Simulation summary

crystal; symmetry; system; functional; remark; result
ZrTaTi2; Fm-3m; -; LDA (VWN); -; "density of states within about 0.2 eV of the Fermi level 2.061 states/eV per atom; mean Fermi velocity 3.140 10⁵ m/s"
Hf2ZrS4Te2; P3m1; at 4 GPa; DFT-LDA; -; density of states within about 0.2 eV of the Fermi level 0.283 states/eV per atom
GaScMg; #194; -; r2SCAN meta-GGA; -; density of states within about 0.2 eV of the Fermi level 0.205 states/eV per atom
GaNi₂Ca; #166; -; r2SCAN meta-GGA; -; "density of states within about 0.2 eV of the Fermi level 0.610 states/eV per atom; mean Fermi velocity 4.502 10⁵ m/s; Drude plasma energy (mean over directions) 5.443 eV; Drude plasma energy (in the basal plane) 6.381 eV; Drude plasma energy (along c) 2.731 eV; resistivity times mean free path, ρλ (mean over directions) 9.650 10⁻¹⁶ Ω m²"
Sc₂Si; #63; at the lattice parameters of Y₂Si; DFT (PBEsol); -; density of states within about 0.2 eV of the Fermi level 0.849 states/eV per atom
Mo; #70; -; TM; -; "density of states within about 0.2 eV of the Fermi level 0.738 states/eV per atom; mean Fermi velocity 4.956 10⁵ m/s"
FePtNi; I4mm; +0.8% biaxial strain in the (110) plane; MS1; -; "density of states within about 0.2 eV of the Fermi level 0.607 states/eV per atom; mean Fermi velocity 5.174 10⁵ m/s; spin polarisation near the Fermi level -41.39 %; largest spin moment on one atom 3.060 μB; energy relative to the unstrained cell 1.200 meV/atom; mean in-plane stress, positive in tension 1.964 GPa"
AgGaSSe; R3m; -; rVV10; -; density of states within about 0.2 eV of the Fermi level 0.569 states/eV per atom
CdPtW; #129; +3% equibiaxial strain in (001); HSE06 hybrid DFT; -; "density of states within about 0.2 eV of the Fermi level 0.449 states/eV per atom; energy relative to the unstrained cell 34.54 meV/atom; mean in-plane stress, positive in tension 9.626 GPa"
beta-MoGe2; I4/mmm; -; r2SCAN+D3(BJ); -; density of states within about 0.2 eV of the Fermi level 0.147 states/eV per atom
WZrGe; #189; -; r2SCAN meta-GGA; -; density of states within about 0.2 eV of the Fermi level 1.020 states/eV per atom
AlRuBa₂O₆; #225; +1.5% [110]/[001] shear strain; DFT (PBEsol); not the ground state; "density of states within about 0.2 eV of the Fermi level 0.249 states/eV per atom; spin polarisation near the Fermi level 41.63 %; largest spin moment on one atom 1.460 μB; energy relative to the unstrained cell 1.053 meV/atom; shear stress 1.859 GPa"
ZnPt₅; #12; -; DFT (PBEsol); -; "density of states within about 0.2 eV of the Fermi level 0.953 states/eV per atom; shear modulus (Hill average) 81.00 GPa; Young's modulus (Hill average) 220.0 GPa; Poisson's ratio (Hill average) 0.358; longitudinal speed of sound in a polycrystal 4.328 km/s; transverse speed of sound in a polycrystal 2.035 km/s"
VMoGe4; Cmmm; -; DFT-LDA; -; density of states within about 0.2 eV of the Fermi level 0.407 states/eV per atom
InCuPt₂; #65; -; rev-vdW-DF2; -; "density of states within about 0.2 eV of the Fermi level 0.328 states/eV per atom; mean Fermi velocity 7.513 10⁵ m/s"
ZnSiAs₂; #160; at 6 gigapascals; r2SCAN meta-GGA; -; density of states within about 0.2 eV of the Fermi level 0.100 states/eV per atom